Simulation summary

[DFT (PBEsol)] ZnHgCoCr [P4mm, tetragonal], external pressure of 8 GPa: unit-cell edge length a = 3.065 Å, unit cell dimension c = 5.804 Å, mass density = 11.48 g/cm³, ⟨dNN⟩ = 2.530 Å, mean bond length between the Co site and its 9 nearest neighbours = 2.566 Å
[MACE-MPA-0+D3(BJ) (machine-learned potential)] SnHfMg4O8 [P2/m, monoclinic]: average volume per atom = 11 Å³/atom
[PET-OMat-S (machine-learned potential)] GeSiCSn [R3m], -2% biaxial strain in the (0001) plane: average volume per atom = 18 Å³/atom
[PET-OMat-S (machine-learned potential)] AlCu2Ta [P4mm, tetragonal]: Hill-averaged shear modulus GH = 55.54 GPa, Hill-averaged Young's modulus = 147.8 GPa, elastic tensor component C11 = 215.6 GPa, elastic tensor component C12 = 102.6 GPa, elastic tensor component C13 = 133.4 GPa, elastic tensor component C33 = 151.3 GPa
[PET-OMAD-S (machine-learned potential)] Nb4TaHfN6 [Pm, monoclinic], -3.6% strain along [010], no Poisson relaxation: total energy per atom referenced to zero strain = 22.52 meV per atom, uniaxial tensile stress (negative in compression) = -19.97 GPa
[PBE+D3] wurtzite GaN [P63mc]: ⟨ε∞⟩ = 5.969, n∞ (orientational average) = 2.443; vs experiment: electronic permittivity = 5.2 (wurtzite, averaged over three Cartesian directions), refractive index = 2.3 (wurtzite, infrared)
[DFT (PBE)] Ga4PAs2Sb [Pmm2]: calculated bandgap = 0.0 eV
[DFT (PBEsol)] Al2YLuO6 [P4/mmm, tetragonal], external pressure of 6 GPa: ΔV/V = -2.578 %
[PET-OMat-S (machine-learned potential)] α-NaOH [Cmcm, orthorhombic], biaxially strained by +4.5% in the (001) plane: total energy per atom referenced to zero strain = 7.097 meV per atom, mean biaxial stress (tension positive) = 1.997 GPa
[DFT (PBEsol)] NiO [Fm-3m] (remark: not the ground state): bulk elastic modulus = 188 GPa; vs experiment: bulk modulus = 189 GPa
[DFT (PBE)] CdPbSSe [R3m, rhombohedral], +1% uniaxial strain parallel to [0001]: total energy per atom referenced to zero strain = 0.400 meV per atom, uniaxial tensile stress (negative in compression) = 0.546 GPa
[DFT-LDA] ordered NbAs0.25P0.75 [P1, triclinic]: average volume per atom = 16 Å³/atom
[r2SCAN+D3(BJ)] AuF [I4/mmm, tetragonal]: average volume per atom = 16 Å³/atom
[DFT (PBEsol)] ZrSe2, freestanding sheet, uniaxially strained by -2.4% along a shortest lattice vector: electron affinity (EA) = 5.3 eV
[SevenNet-l3i5 (machine-learned potential)] AlGaIn2O6 [R3, rhombohedral], biaxially strained by +0.75% in the (11-20) plane: total energy per atom referenced to zero strain = 1.045 meV per atom, mean biaxial stress (tension positive) = 1.997 GPa
[DFT (PBEsol)] NiPd2Mn [Pmm2, orthorhombic]: net magnetic moment μ = 1.2 μB per atom